Calculated properties

Task: estimate the PBEsol+D4+SOC result for Sb3Te4 in P63/m (at the lattice parameters of Sb3Se4).
Answer: density of states within about 0.4 eV of the Fermi level 0.487 states/eV per atom